DFT results

formula	space group	method	result
Ti5Si	P-62m	DFT (r2SCAN)	Ti 3d orbital occupancy per atom 3.0; mean energy of the filled titanium 3d states measured from the Fermi level -1.48 eV; Si 3p orbital occupancy per atom 3.2; mean energy of the filled silicon 3p states measured from the Fermi level -3.46 eV
TiNb3O2Cl7	C2/c	r²SCAN+U	Ti 3d orbital occupancy per atom 2.2; centre of gravity of the occupied Ti 3d states with respect to the top of the valence band -3.00 eV; Nb 4d orbital occupancy per atom 3.5; centre of gravity of the occupied Nb 4d states with respect to the top of the valence band -2.67 eV; O 2p orbital occupancy per atom 4.8; centre of gravity of the occupied O 2p states with respect to the top of the valence band -5.07 eV
Fe2Zn	I41/amd	DFT (r2SCAN)	Fe 3d orbital occupancy per atom 6.8; mean energy of the filled iron 3d states measured from the Fermi level -2.58 eV; Zn 3d orbital occupancy per atom 9.9; mean energy of the filled zinc 3d states measured from the Fermi level -7.53 eV
Ca2Cu4AlSi3	P-4m2	DFT (r2SCAN)	Cu 3d orbital occupancy per atom 9.7; mean energy of the filled copper 3d states measured from the Fermi level -3.70 eV; Al 3p orbital occupancy per atom 2.5; mean energy of the filled aluminum 3p states measured from the Fermi level -3.45 eV; Si 3p orbital occupancy per atom 3.5; mean energy of the filled silicon 3p states measured from the Fermi level -3.00 eV
Ca2As2Te	I4/mmm	r²SCAN+rVV10	Te 5p orbital occupancy per atom 5.3; mean energy of the filled tellurium 5p states measured from the Fermi level -2.63 eV
scandium manganese zinc carbide Sc2MnZnC	P4/mmm	DFT (r2SCAN)	C 2p orbital occupancy per atom 3.6; mean energy of the filled carbon 2p states measured from the Fermi level -3.24 eV
radium chromium titanium oxide Ra2Cr2Ti4O13	C2/m	r²SCAN+U	Cr 3d orbital occupancy per atom 4.1; centre of gravity of the occupied Cr 3d states with respect to the top of the valence band -2.19 eV; Ti 3d orbital occupancy per atom 2.0; centre of gravity of the occupied Ti 3d states with respect to the top of the valence band -3.68 eV; O 2p orbital occupancy per atom 5.0; centre of gravity of the occupied O 2p states with respect to the top of the valence band -3.04 eV
SrLa3In2 intermetallic	Pmm2	DFT (r2SCAN)	La 5d orbital occupancy per atom 2.2; mean energy of the filled lanthanum 5d states measured from the Fermi level -1.19 eV; La 4f orbital occupancy per atom 0.1; mean energy of the filled lanthanum 4f states measured from the Fermi level -0.72 eV; In 5s orbital occupancy per atom 1.3; mean energy of the filled indium 5s states measured from the Fermi level -5.09 eV
NaBiCoF6	P-31c	r²SCAN+U	F 2p orbital occupancy per atom 5.7; centre of gravity of the occupied F 2p states with respect to the top of the valence band -3.70 eV
Ca3Pt2 intermetallic	P-3m1	DFT (r2SCAN)	Pt 5d orbital occupancy per atom 9.5; mean energy of the filled platinum 5d states measured from the Fermi level -2.84 eV
MoFe11C4	P1	DFT (r2SCAN)	Mo 4d orbital occupancy per atom 5.3; mean energy of the filled molybdenum 4d states measured from the Fermi level -3.51 eV; Fe 3d orbital occupancy per atom 6.6; mean energy of the filled iron 3d states measured from the Fermi level -2.89 eV; C 2p orbital occupancy per atom 3.5; mean energy of the filled carbon 2p states measured from the Fermi level -5.48 eV
Au8GeSb2	C2/m	DFT (r2SCAN)	Sb 5s orbital occupancy per atom 1.9; mean energy of the filled antimony 5s states measured from the Fermi level -9.28 eV; Sb 5p orbital occupancy per atom 3.3; mean energy of the filled antimony 5p states measured from the Fermi level -3.77 eV